one Ru atom on free-standing pristine monolayer h-BN, where it lands | r²SCAN+rVV10 | Bader charge of Ru 0.23 e | Hirshfeld moment of Ru 1.85 μB | net spin moment 2 μB | shortest Ru-B distance 2.29 Å | shortest Ru-N distance 2.36 Å
bare (0001)-oriented ruthenium surface, Ru atom (in C9H9O3Ru; bonded to 7 C) of the adsorbed product of the step Ru(dmbd)(CO)3 → C9H9O3Ru* + H* (Ru(dmbd)(CO)3 dissociates at a C-H bond of one of the diene's methyls; dmbd = 2,3-dimethylbutadiene), surface coverage 0.99 nm⁻² | r²SCAN on r²SCAN+rVV10 geometries (remark: the product may have lower forms; a charge-transfer final state, so the main line may lie higher) | Bader charge of Ru (with the core hole, counting its charge) 0.35 e | adsorbate's gain of Bader electrons with the core hole (which overstates the charge transfer) 0.83
clean (110) surface of RuAl, surface Ru atom (bonded to H, 6 Al and 4 Ru; 0.1 Å above the adsorbate-free surface's top heavy atom; one of 2 alike) beside adsorbed atomic H, surface coverage 1.00 nm⁻² | r²SCAN on r²SCAN+rVV10 geometries | Bader charge of Ru (ground state) -1.59 e | Bader charge of Ru (with the core hole, counting its charge) -1.46 e
one Ru atom on free-standing monolayer 1T-PtSe2 with two Se vacancies, one in each face and as close as they can be, where it lands | r²SCAN+rVV10 | Bader charge of Ru 0.44 e | Hirshfeld moment of Ru 1.95 μB | net spin moment 2 μB | shortest Ru-Pt distance 2.50 Å
ruthenium interstitial in amorphous Ru72B28, atom relaxed after insertion at the largest voids, unweighted mean over sites | r2SCAN (remark: a learned potential made the glass) | Bader charge of Ru (at the easiest hop's saddle) 0.03 e | Bader volume of Ru (at the easiest hop's saddle) 13.7 Å³ | magnetic moment of Ru (at the easiest hop's saddle) 0.0 μB | distance from Ru to its nearest atom (at the easiest hop's saddle) 2.16 Å
NbC in Fm-3m, Ru on C's site | r2SCAN | Bader charge of Ru -1.20 e | magnetic moment of Ru 0.0 μB | relaxation volume 12.2 Å³ | shortest Ru-Nb distance 2.43 Å
ruthenium interstitial in amorphous HfO2, defect charge +1, energetically preferred site of each cell, arithmetic mean over cells | r2SCAN (remark: a learned potential made the glass) | Bader charge of Ru 0.68 e | net spin moment 1 μB
single Ru atom on unsupported pristine trigonal-prismatic (1H) monolayer MoS2 at 4% equibiaxial tensile strain, relaxed adsorption geometry | r²SCAN+rVV10 | Bader charge of Ru 0.45 e | Hirshfeld moment of Ru 1.39 μB | net spin moment 2 μB | shortest Ru-S distance 2.28 Å | shortest Ru-Mo distance 2.63 Å